A neutral Al-on-Mn antisite in ScMn4Al8 (I4/mmm) (26-atom cell) was studied in HISS, where its density of states N(E) averaged over approximately E_F ± 0.4 eV equals 0.238 states/eV per atom. Within SCAN, a neutral rhodium antisite on the gallium site (RhGa) in Sc3Rh2PdGa3 (#157) (27 atoms per supercell) is found to have a density of states N(E) averaged over approximately E_F ± 0.4 eV of 0.585 states/eV per atom. Within PBEsol, Sr2TiPd3As4 (#115) is found to have a density of states N(E) averaged over approximately E_F ± 0.4 eV of 0.470 states/eV per atom, a VRH shear modulus G of 32.16 GPa, a Young's modulus E in the Hill approximation of 86.89 GPa, an elastic constant C11 of 137.9 GPa, an elastic constant C12 of 65.20 GPa and an elastic constant C13 of 83.17 GPa. NbCu4 (#87) was studied in PBEsol, where its density of states N(E) averaged over approximately E_F ± 0.4 eV equals 0.592 states/eV per atom. Within HSE06, silicon at the indium position (SiIn) (site 1 of 7) in In7N3P3As (#8) (14.3% Si doping) is found to have a density of states N(E) averaged over approximately E_F ± 0.4 eV of 0.134 states/eV per atom. TiRuNiAl (#216) was studied in LAK, where its density of states N(E) averaged over approximately E_F ± 0.4 eV equals 0.672 states/eV per atom. Bismuth at the tantalum position (BiTa) in L12 TaIr3 (#221) (substituted fraction x = 1/8) was studied in r2SCAN+SOC, where its density of states N(E) averaged over approximately E_F ± 0.4 eV equals 0.416 states/eV per atom. Cobalt at the palladium position (CoPd) in Y3Pd2Zn (#123) (substituted fraction x = 1/8) was studied in r2SCAN, where its density of states N(E) averaged over approximately E_F ± 0.4 eV equals 0.652 states/eV per atom.